Calculated properties

The (210) surface of ZrGe in Pnma (slab: large) was studied in r2SCAN meta-GGA, where its H adsorption energy (r2SCAN) equals -0.106 eV.